Calculated properties

compound & symmetry & experiment & theory & remark & K/μ & longitudinal elastic wave velocity (v_l) [km/s] & S-wave velocity V_S [km/s] & v_m [km/s] & Θ_D [K] & κ_min [W/m·K] \\
\hline
Cu3TaNbO8 & P1, triclinic & - & DFT-r2SCAN & - & 2.19 & 5.46 & 2.91 & 3.25 & 429 & 1.2 \\
Mg6Ir & Cmcm, orthorhombic & - & DFT-r2SCAN & metallic, and in good metals electrons carry most of the heat & 1.96 & 4.91 & 2.70 & 3.01 & 329 & 0.77 \\
orthorhombic Bi2Se3 & Pnma & Bi2Se3 (R-3m): Debye temperature = 180 K & r²SCAN+rVV10 & - & 2.20 & 2.54 & 1.35 & 1.51 & 147 & 0.31 \\
Co3VSe2S2 & Cmm2, orthorhombic & - & DFT-r2SCAN & - & 1.72 & 3.91 & 2.24 & 2.49 & 275 & 0.64 \\
La2TiRh4As3 & P-4m2, tetragonal & - & DFT-r2SCAN & metallic, and in good metals electrons carry most of the heat & 2.87 & 4.93 & 2.41 & 2.70 & 304 & 0.77 \\
YTa3O9 & P1, triclinic & - & DFT-r2SCAN & - & 2.15 & 6.06 & 3.25 & 3.63 & 453 & 1.2 \\
Y5RuAu2 & Pbam & - & DFT-r2SCAN & metallic, and in good metals electrons carry most of the heat & 3.35 & 3.61 & 1.67 & 1.88 & 191 & 0.45 \\
Mg2PdZn & P4/mmm, tetragonal & - & DFT-r2SCAN & metallic, and in good metals electrons carry most of the heat & 2.12 & 4.74 & 2.55 & 2.85 & 333 & 0.85 \\